Calculated properties

Formula & Symmetry & Case & Method & Remark & Result \\
\hline
wurtzite ZnO & - & Re substitutional on Zn, most favourable atomic arrangement for each defect charge & HSE06 & not checked against measurements & thermodynamic transition level ε(+3/+2) relative to the valence band maximum at a hydrostatic volumetric strain of -1.5% 1.941 eV; thermodynamic transition level ε(+3/+2) relative to the valence band maximum at a hydrostatic volumetric strain of +1.5% 2.095 eV; thermodynamic transition level ε(+3/+2) relative to the valence band maximum under -2% biaxial strain in the (001) plane 1.916 eV; thermodynamic transition level ε(+3/+2) relative to the valence band maximum under +2% biaxial strain in the (001) plane 2.158 eV; (+3/+2) charge transition level above the VBM at -1% strain under uniaxial stress along [100], most favorable defect orientation 1.936 eV; (+3/+2) charge transition level above the VBM at +1% strain under uniaxial stress along [100], most favorable defect orientation 1.994 eV \\
hydroxylated α-cristobalite SiO$_2$(101) (single silanols, 4.9 OH/nm²) & - & O atom (in CoHO2; bonded to H and O) of the adsorbed product of the step O-Co(C5H5)* + H2O2 → O-Co(OOH)* + CpH (earlier: CoCp2 binds at O-H and loses Cp as CpH), adsorbed at an areal density of 0.61/nm² & HSE06 ΔSCF on r2SCAN+rVV10 geometries & its lab check passed, but had no case like this; the product may have lower forms & O 1s BE (vs. E$_{vac}$ of the adsorbate-free surface, one-point calibration to experiment) 538.61 eV; XPS chemical shift of O 1s from the substrate component 0.66 eV \\
amorphous In-Zn oxide (In:Zn = 5:1) & - & O atom (bonded to 2 In and 1 Zn; to 2 In and 2 Zn without the defect; 3.56 Å from the defect) at interstitial H (charge +1; as a hydroxyl; nearest metals In at 2.6 Å, In at 2.6 Å, In at 2.6 Å, In at 2.8 Å and In at 3.4 Å) & r²SCAN & not checked against measurements; a learned potential made the glass; without the cell's charged background, about 0.2 eV higher per unit of positive charge; with the core hole its sign may differ & initial-state O 1s core-level binding energy shift relative to the O average in the defect-free film -0.27 eV; change in the atom's initial-state O 1s binding energy on introducing the defect 0.07 eV \\
Rh(111) with no preadsorbed species & - & band of the bend of CH bonded to two C and Ru (mixed with the C-C stretch of CH bonded to two C and Ru; the 4th highest in wavenumber of 6 such; 2 modes per cell) at the reacting site after the step RuCp2 → Ru(C5H5)* + C5H5*, computational cell 1.0 nm² in area & PBEsol & not checked against measurements; the product may have lower forms & integrated IR absorption intensity per cell, polarised along the surface normal 0.1 km/mol \\
diamond-cubic Ge & Fd$\bar{3}$m, cubic & Bi–vacancy pair (Vac$_\text{Ge}$–Bi$_\text{Ge}$), most favourable atomic arrangement for each defect charge & HSE06 & the spin is unsure & V$_{rel}$ (q = -1, E$_F$ = VBM) -4.8 Å³; trace of the relaxation volume tensor for q = -1, E$_F$ at the CBM -12.9 Å³; rate of change of the formation energy with equibiaxial tensile strain in (001), charge -1, Fermi level at the top of the valence band 28 meV/%; lowest slope of formation energy vs. tensile strain among defect orientations, uniaxial stress along [110], charge -1, Fermi level at the valence band maximum 4 meV/%; upper limit over orientations of the formation energy vs. tensile strain slope, uniaxial stress along [110], charge -1, Fermi energy at the valence band edge 23 meV/% \\
a shorted capacitor of polar (Pca21) ZrO2 (001) between Mo(110) electrodes & - & 8 cation planes thick, bcc Mo strained to fit the film, abrupt single-domain model, polarization counted from cubic fluorite, with 1/2 N added for each outermost cation at its top interface, polarized away from the top interface, at the interface that the polarization points toward & r2SCAN+rVV10 & not checked against measurements; the film reconstructed here & interfacial separation (outermost film cations to first electrode plane) 2.57 Å; vertical buckling in the electrode's terminating layer at the interface 0.32 Å; net Bader charge on the half of the electrode adjacent to the interface 0.42 e/nm²; average atoms-in-molecules (AIM) charge q(O) of the film's outermost oxygen -1.26 e; maximum height of the film's O atoms above its outermost cation plane 1.13 Å \\
β-Si3N4(0001) with 6.0 NH2 and 6.0 NH per nm² & - & reaction N-H* + BEt3 → N-BEt2* + C2H6 (first ligand exchange), 1.50 nm² cell & HSE06-D3(BJ)//r2SCAN+rVV10 with a CCSD(T) cluster correction & not checked against measurements & E$_{ads}$ before reaction (negative = bound) -1.08 eV; overall reaction energy ΔE (isolated reactants → isolated products) -1.60 eV; E(adsorbed products before desorption) − E(separated reactants) -1.83 eV; ΔE$_{des}$ (gaseous product) 0.22 eV \\
gas-phase electron-impact dissociative ionization e + Zr(GeH$_3$)Cl$_3$ → ZrCl$_3$⁺ + GeH$_3$ + 2e & - & - & CCSD(T)//ωB97X-D3(BJ) & not checked against measurements & 0 K thermochemical threshold energy 10.25 eV \\
SnO$_2$ & P4$_2$/mnm, tetragonal & rutile-type, (001)[010] shear, all other stress components relaxed & HSE06 on r2SCAN geometries & the same calculation in r2SCAN missed its lab check & estimated ideal shear strength (ISS) at the peak strain from r2SCAN 27.8 GPa \\
thermal ALD of RhSi on Si-terminated MnP-type RhSi(011) (axes b < a < c) from Rh(acac)(CO)2, then SiH4 & - & doses: 10 Pa for 2 s then 100 Pa for 10 s, with 5 s purges, acac: acetylacetonate & a mean-field microkinetic model on rev-vdW-DF2 (worse than guessing on published processes) & this model missed its lab check; growth from the precursor alone may be false; the precursor already loosens a ligand as it lands; the model has no sink for the precursor's carbon, so any that stays limits growth; saturation is unsure, as dense layers rebuild the surface; no growth of RhSi, with solid SiO2 favoured; that may be false, as this functional puts deposition too far uphill & net growth per cycle of rhodium at a deposition temperature of 200 °C 0.00 atoms/nm²; net growth per cycle of silicon at a deposition temperature of 200 °C 0.00 atoms/nm²; net growth per cycle of rhodium at a deposition temperature of 300 °C 0.00 atoms/nm²; net growth per cycle of silicon at a deposition temperature of 300 °C 0.00 atoms/nm² \\
free-standing (100) film of 6 cation layers cut from body-centred tetragonal (P42/mnm) AlN & - & indexing cell 5.3 × 5.3 × 3.1 Å, surface cell 2×1, H$_2$O coverage per face: 3 per 33 Å² & r2SCAN+rVV10 & the same calculation in HSE06 missed its lab check; sensitive to the arrangement of H; the k-mesh can miss a band edge & bulk-referenced ionization potential (average of the two surfaces) 5.49 eV \\
Hf$_2$Si$_2$O$_5$N$_2$ (amorphous) & - & reaction Hf-O + H2 → Hf-H + H-O of one molecule with one Hf-O bond, at one 1.96 Å bond picked for a low transition state, with the attacked Hf bonded to 4 O and 2 N, and the leaving O to 1 Si and 1 Hf at an angle of 131° to the bond & r2SCAN+rVV10 & a learned potential made the glass & zero-point contribution to the precursor-state energy (referenced to the gas-phase molecule and pristine glass) 0.17 eV \\